Compound & Space group & System & Functional & Result \\
\hline
zinc blende Ge$_{0.5}$Si$_{0.5}$ & F-43m & start: r²SCAN, carriers: holes & G₀W₀@r2SCAN & hole mass by G0W0, in the lightest direction 0.32 mₑ; hole mass by G0W0, in the heaviest direction 0.32 mₑ; assured density-of-states mass of the holes by G0W0 0.56 mₑ; complexity factor of the holes by G0W0 2.3; assured complexity factor of the holes by G0W0 2.3 \\
Ca3GaAs3 & Pnma & - & r²SCAN & electronic permittivity by r2SCAN 9.46 \\
spinel iron thiochromite & Fd-3m & (100) surface & RPBE & adsorption energy of H by RPBE 0.06 eV; adsorption energy of OH by RPBE 0.38 eV; adsorption energy of H less that of OH by RPBE -0.31 eV \\
CdUO$_4$ (cadmium monouranate) & Cmmm & - & r²SCAN & density 8.05 g/cm³; energy above competing phases -54 meV/atom; cohesive energy 5.64 eV/atom \\
Mn2Co2GeSi & Pmc21 & - & r²SCAN & shear modulus 78 GPa; Young's modulus 203 GPa \\
Mg$_3$TiIn$_8$Sn$_4$As$_{16}$ & I-4m2 & - & r2SCAN+rVV10 & shear modulus 25 GPa; Young's modulus 66 GPa \\
As$_2$TeSe$_2$ & C2/m & - & DD-r2SCANH with spin-orbit coupling & excess of the least direct gap over the band gap by DD-r2SCANH 0.14 eV \\
Ti$_{11}$HgB$_{24}$ & R-3m & - & r²SCAN & net magnetic moment 0.00 μB/atom \\
PbGe$_7$ & P-43m & (211) surface & r²SCAN & surface energy 0.85 J/m2 \\
β-calcium pentafluoroaluminate & - & - & r²SCAN & density 2.99 g/cm³; energy above competing phases 7 meV/atom; cohesive energy 5.46 eV/atom \\
Sc11Cu4Al9 & Cmmm & - & r²SCAN & formation energy -0.46 eV/atom \\
YIrZn$_2$ & Cmcm & (010) surface & r²SCAN & adsorption energy of whole N2 in r2SCAN -0.36 eV \\